First-principles data

| Compound | Space group | Functional | Sc 3d partial density of states at the Fermi level per eV per Sc atom | Ir 5d partial density of states at the Fermi level per eV per Ir atom | O 2p partial density of states at the Fermi level per eV per O atom |
|---|---|---|---|---|---|
| Sc6Ir2O | P21/c | r²SCAN | 0.79 | 0.22 | 0.027 |